DFT results

We ran r2SCAN meta-GGA on Sc6RhAg5 intermetallic (Cmmm) and found that its maximum ρλ over the transport axes is 15.7 ×10⁻¹⁶ Ω m².
We ran r2SCAN meta-GGA on ZrPd6Al5 intermetallic (Cmmm) and found that its maximum ρλ over the transport axes is 28.4 ×10⁻¹⁶ Ω m².
We ran r2SCAN meta-GGA on HfTa5Mn4 (P4/mmm) and found that its maximum ρλ over the transport axes is 24.5 ×10⁻¹⁶ Ω m².
When nickel zirconium telluride (Ni2ZrTe3) (P2_1/m) is calculated with r2SCAN+rVV10, the maximum ρλ over the transport axes is 89.1 ×10⁻¹⁶ Ω m² and the degree of transport spin polarisation is 10 %.